{"compound": "clean Ta(110) vs. amorphous SiO2 with 4.1 OH/nm²", "system": "initial uptake of MoOCl4 with no inhibitor, precursor at 10 Pa", "method": "transition-state theory on optB88-vdW//r2SCAN+rVV10 (no better than guessing on published processes)", "remark": "r2SCAN+rVV10 missed its lab check on sticking probabilities; first steps on ideal surfaces, not a film's selectivity; one patch of a glass that a learned potential made; the slab has a lower form; this approach missed its lab check on selectivity; uptake on Ta(110) may be too high", "log10 of the uptake rate on Ta(110) over that on SiO2 (250 °C)": 1.1, "log10 of the uptake rate on Ta(110) over that on SiO2 (400 °C)": 1.9, "log10 of the uptake rate on Ta(110) over that on SiO2 (550 °C)": 2.4}